Calculated properties

3C-SiC (F-43m), Ag on Si's site, 3C polytype, charge -1, spin 1, about C3v symmetry, nucleus: Ag with 4 C at 2.12 to 2.15 Å, part of the defect, 2.15 Å from the atom with the most spin
functional: r2SCAN on HSE06 geometries
spin-up minus spin-down electron count in the atom's Voronoi cell: 0.329 electrons